Compound  Symmetry  Case  Theory  Remark  Result
Cs1 Li1 Mn1 Te2  I4̄m2, No. 119  biaxially strained by +0.8% in the (001) plane  LDA+U+SOC  not the ground state  largest on-site spin moment 4.525 μB; highest atom-resolved orbital moment m_L in absolute value 0.018 μB
L10 PtPd  -  -  DFT (r2SCAN)  -  ρ 16.63 g cm⁻³; average nearest-neighbor distance 2.767 Å; unit-cell parameter a 2.767 Å; c lattice constant 3.931 Å; minimum Pt–neighbor distance d_min 2.767 Å
N5 Nb2 Ru2 Ti1  P3m1, No. 156  -  vdW-DF3-opt2  doubtful: it includes the strain energy of another functional's geometry  ΔE_f -0.56 eV/atom
ordered CsSbSe₀.₅Te₁.₅  P1, No. 1  -  DSH  -  calculated smallest direct gap 2.485 eV
NiInSn  Ima2  -  PET-OMat-S (machine-learned potential)  -  frequency of the lowest Γ-point optical mode (negative values denote imaginary frequencies) 87.84 cm^-1
Cd1 S4 Se2 Zn5  P3m1, No. 156  -  DFT (PBEsol)  doubtful  average high-frequency dielectric constant 6.687; orientationally averaged refractive index in the long-wavelength limit 2.586
Ga2TeS  P63mc  +1.6% biaxial strain in the (0001) plane  HSE06+D3  -  unit-cell parameter a 3.906 Å; c lattice constant 16.57 Å; ρ 4.538 g cm⁻³; average nearest-neighbor distance 2.485 Å; shortest Te–X distance (X in the first shell) 2.615 Å; longest center-to-vertex distance in the Te coordination polyhedron 2.615 Å
Ag2 Mg1 O4 Si1  I4̄2m, No. 121  -  DFT (PBEsol)  without LO-TO splitting  ω_max(Γ) 851 cm^-1
In1 La1 Rb2 S4  P2/m, No. 10  -  SevenNet-l3i5 (machine-learned potential)  -  shear modulus (VRH average) 18.63 GPa; isotropic Young's modulus in the Voigt–Reuss–Hill (VRH) scheme 48.01 GPa; Poisson's ratio (Hill) 0.288; isotropic aggregate V_P 3.963 km/s; isotropic aggregate V_S 2.161 km/s; Debye temperature (elastic) 234.2 K
C1 Ti2  Cmcm, No. 63  -  DFT (LDA)  -  ΔE_f -0.65 eV/atom
K2YO6Br  Fm-3m  on the lattice of K2YO6I  DFT (r2SCAN)  without LO-TO splitting  ω_max(Γ) 663 cm^-1
Br5 Cd2 Cl1 Sr1  Cm, No. 8  -  hybrid DFT (HSE06)  -  calculated smallest direct gap 4.355 eV